Crystal  Symmetry  Case  Functional  Remark  Result
Si2B11P  Cm  (100) surface  r2SCAN meta-GGA  may be polar  surface energy 2.88 J/m2
RhIrS3  P21/c  -  r²SCAN+rVV10  -  enthalpy of formation -0.59 eV/atom
BaV13O18  R-3  (10-11) surface  r2SCAN meta-GGA  -  surface energy 1.64 J/m2
V7Co5H10  #123  -  r2SCAN meta-GGA  -  enthalpy of formation -0.14 eV/atom
HfMn2H2  #82  -  r2SCAN meta-GGA  -  density ρ 9.01 g/cm3; energy relative to competing phases 93 meV atom⁻¹; cohesive energy 3.73 eV/atom; N(E_F) 0.52 per eV per atom
Ba3MoOSe4  #12  -  r2SCAN meta-GGA  -  density ρ 5.21 g/cm3; energy relative to competing phases 69 meV atom⁻¹; cohesive energy 4.75 eV/atom; N(E_F) 0.10 per eV per atom
Sb(BF4)F4  Cmcm  -  r²SCAN+rVV10  -  total magnetic moment per atom 0.00 μB/atom
Fe6Pd  #47  -  r2SCAN meta-GGA  -  largest atomic magnetic moment 3.13 μB; μ_0M 2.31 T; absolute spin polarisation at the Fermi level 42 %; energy by which FM order is favored over the best competing order 37 meV per magnetic atom
AlTiN  #160  -  r2SCAN meta-GGA  -  enthalpy of formation -1.23 eV/atom
MnRuO3(SO4)  #2  -  HSE06+D3  -  enthalpy of formation -1.29 eV/atom
ZnBeSi2N4  #82  -  DD-RSH-CAM with spin-orbit coupling  -  calculated DD-RSH-CAM E_g(min. direct) − E_g(fundamental) 0.18 eV
Li2Zn6FeGaO8(CO3)2  #7  -  r²SCAN+U  -  enthalpy of formation -1.80 eV/atom